Simulation summary

When a neutral C vacancy in alpha-Ta2C in P-3m1 (27-atom cell) is calculated with DFT-PBEsol, the average DOS within approximately ±0.4 eV of the Fermi level is 0.412 states/eV per atom.
When substitutional Ag on the Ni site in D03 Fe$_{3}$Ni (1 in 8) is calculated with AM05, the average DOS within approximately ±0.4 eV of the Fermi level is 1.080 states/eV per atom, the near-E$_{F}$ spin polarization is -51.02 %, the total spin magnetic moment of the cell is 67.53 μB and the largest single-site spin moment (m$_{max}$) is 2.660 μB.
We ran DFT (LDA) on neutral interstitial Ge in Si$_{2}$CGe in #25 (32-atom cell) and found that its average DOS within approximately ±0.4 eV of the Fermi level is 0.161 states/eV per atom.
When CoNi3Si8 in Pmmm is calculated with DFT (LDA), the average DOS within approximately ±0.4 eV of the Fermi level is 0.196 states/eV per atom.
When ScCd3 in P63/mmc is calculated with r²SCAN+rVV10, the average DOS within approximately ±0.4 eV of the Fermi level is 0.539 states/eV per atom.
When substitutional B on the P site (site 4 of 5) in TaWMo$_{3}$P$_{5}$ in #156 (1 in 20) is calculated with DFT (LDA), the average DOS within approximately ±0.4 eV of the Fermi level is 0.377 states/eV per atom.
When a nanosheet of CrNbSe$_{2}$S$_{2}$ is calculated with DFT-PBEsol, the average DOS within approximately ±0.4 eV of the Fermi level is 0.489 states/eV per atom, the near-E$_{F}$ spin polarization is 16.96 % and the largest single-site spin moment (m$_{max}$) is 2.174 μB.
When substitutional Hf on the W site in TaWN$_{2}$ in #25 (under +1% of biaxial strain in the (010) plane ({11-20} on the underlying hexagonal axes), 25% Hf) is calculated with DFT-PBEsol, the average DOS within approximately ±0.4 eV of the Fermi level is 0.268 states/eV per atom.
When TaVN$_{2}$ in #174 is calculated with DFT-r2SCAN, the average DOS within approximately ±0.4 eV of the Fermi level is 0.205 states/eV per atom.
We ran DFT-PBEsol on Zr substituting for Hf (3-fold site) in Hf8C5 in R-3m (3.12% Zr) and found that its average DOS within approximately ±0.4 eV of the Fermi level is 0.409 states/eV per atom.
We ran DFT-PBE on MnFe$_{2}$Pd$_{2}$Ni$_{7}$ in #6 and found that its average DOS within approximately ±0.4 eV of the Fermi level is 0.807 states/eV per atom, its near-E$_{F}$ spin polarization is -46.27 % and its largest single-site spin moment (m$_{max}$) is 3.486 μB.
When neutral interstitial O in TiHfCN in #160 (28-atom cell) is calculated with WC, the average DOS within approximately ±0.4 eV of the Fermi level is 0.245 states/eV per atom.